Computed values

Task: estimate the r2SCAN result for an O atom (bonded to 3 In; 3.67 Å from the defect) at an O vacancy (charge +2; the missing O was bonded to 4 In; nearest metals In at 2.4 Å, In at 2.4 Å, In at 2.6 Å, In at 2.7 Å and Ga at 3.3 Å) in amorphous phase of In-Ga-Zn-O with 3:2:1 cation stoichiometry (remark: not checked against measurements; a learned potential made the glass; includes a lasting rearrangement of the glass; without the cell's charged background, about 0.2 eV higher per unit of positive charge; with the core hole its sign may differ).
Answer: initial-state O 1s binding-energy shift (relative to its element's mean in the defect-free film) 0.08 eV and initial-state O 1s binding-energy shift (relative to the same atom without the defect) 0.14 eV

Q: What does r2SCAN give for an O atom (bonded to 2 In, 1 Ga and 1 Zn; 3.40 Å from the defect) at interstitial H (charge +1; as a hydroxyl; nearest metals Zn at 2.3 Å, Zn at 2.4 Å, Zn at 2.5 Å, Ga at 2.6 Å and In at 2.9 Å) in melt-quenched amorphous InGaZnO4 (quench rate 3 K/ps) (remark: not checked against measurements; a learned potential made the glass; includes a lasting rearrangement of the glass; without the cell's charged background, about 0.2 eV higher per unit of positive charge; with the core hole its sign may differ)?
A: The initial-state O 1s binding-energy shift (relative to its element's mean in the defect-free film) is -0.13 eV and the initial-state O 1s binding-energy shift (relative to the same atom without the defect) is 0.04 eV.

Q: What does r2SCAN give for an O atom (bonded to 1 In and 2 Ga; 3.92 Å from the defect) at an O vacancy holding two H (charge 0; as two H on metals; the missing O was bonded to 2 In and 1 Ga; nearest metals Ga at 1.9 Å, Ga at 2.7 Å, In at 2.9 Å, Ga at 3.2 Å and In at 3.3 Å) in amorphous In-Ga mixed oxide with a molar In-to-Ga ratio of 1:2 (remark: not checked against measurements; a learned potential made the glass; with the core hole its sign may differ)?
A: The initial-state O 1s binding-energy shift (relative to its element's mean in the defect-free film) is 0.17 eV and the initial-state O 1s binding-energy shift (relative to the same atom without the defect) is -0.17 eV.

Task: estimate the r2SCAN result for an O atom (bonded to 1 In and 2 Ga; 2.55 Å from the defect) at an O vacancy holding one H (charge -1; as H on metal; the missing O was bonded to 3 Ga; nearest metals Ga at 1.6 Å, Ga at 1.7 Å, Ga at 2.1 Å, Ga at 3.4 Å and Ga at 3.5 Å) in amorphous phase of In-Ga-Zn-O with 1:4:1 cation stoichiometry (remark: not checked against measurements; a learned potential made the glass; metals trap two of the electrons, and in HSE06 such forms are almost never as stable as charge +1; without the cell's charged background, about 0.2 eV higher per unit of positive charge; with the core hole its sign may differ).
Answer: initial-state O 1s binding-energy shift (relative to its element's mean in the defect-free film) -0.01 eV and initial-state O 1s binding-energy shift (relative to the same atom without the defect) -0.07 eV

Task: estimate the r2SCAN result for an O atom (bonded to 4 In; 2.67 Å from the defect) at interstitial H (charge -1; as H on metal; nearest metals Zn at 1.6 Å, In at 2.4 Å, Ga at 2.9 Å, In at 3.0 Å and In at 3.0 Å) in amorphous phase of In-Ga-Zn-O with 4:1:1 cation stoichiometry (remark: not checked against measurements; a learned potential made the glass; usually not the lowest form at this charge; without the cell's charged background, about 0.2 eV higher per unit of positive charge; with the core hole its sign may differ).
Answer: initial-state O 1s binding-energy shift (relative to its element's mean in the defect-free film) 0.06 eV and initial-state O 1s binding-energy shift (relative to the same atom without the defect) -0.11 eV

Task: estimate the r2SCAN result for an O atom (bonded to 3 Ga; to 3 Ga and 1 Zn without the defect; 2.78 Å from the defect) at an O vacancy holding one H (charge -1; as H on metal; the missing O was bonded to 1 Ga and 3 Zn; nearest metals Zn at 1.7 Å, Zn at 1.9 Å, Ga at 2.2 Å, Zn at 2.6 Å and Ga at 3.2 Å) in amorphous Ga-Zn mixed oxide with a molar Ga-to-Zn ratio of 1:1 (remark: not checked against measurements; a learned potential made the glass; metals trap two of the electrons; without the cell's charged background, about 0.2 eV higher per unit of positive charge; with the core hole its sign may differ).
Answer: initial-state O 1s binding-energy shift (relative to its element's mean in the defect-free film) -0.30 eV and initial-state O 1s binding-energy shift (relative to the same atom without the defect) -0.15 eV

Q: What does r2SCAN give for an O atom (bonded to 1 In and 3 Zn; 3.26 Å from the defect) at interstitial H (charge -1; as a hydroxyl; nearest metals Zn at 2.3 Å, Zn at 2.5 Å, In at 2.8 Å, Zn at 3.3 Å and In at 3.3 Å) in amorphous In-Zn mixed oxide with a molar In-to-Zn ratio of 1:1 (remark: not checked against measurements; a learned potential made the glass; it may ionize in a larger cell; metals trap two of the electrons, and in HSE06 such forms are almost never as stable as charge +1; without the cell's charged background, about 0.2 eV higher per unit of positive charge; with the core hole its sign may differ)?
A: The initial-state O 1s binding-energy shift (relative to its element's mean in the defect-free film) is -0.26 eV and the initial-state O 1s binding-energy shift (relative to the same atom without the defect) is -0.17 eV.

Q: What does r2SCAN give for an O atom (neighbours Ga at 1.84 Å (which has 4 O), Ga at 1.87 Å (4 O), In at 2.17 Å (5 O); 2.86 Å from the defect) at an O vacancy (charge +2; the missing O was bonded to 2 Ga and 1 Zn; nearest metals Zn at 2.2 Å, In at 2.5 Å, Ga at 2.7 Å, Ga at 3.0 Å and Zn at 3.2 Å) in amorphous phase of In-Ga-Zn-O with 2:3:1 cation stoichiometry (remark: not checked against measurements; a learned potential made the glass; without the cell's charged background, about 0.2 eV higher per unit of positive charge; with the core hole its sign may differ)?
A: The initial-state O 1s binding-energy shift (relative to its element's mean in the defect-free film) is 1.26 eV and the initial-state O 1s binding-energy shift (relative to the same atom without the defect) is 0.47 eV.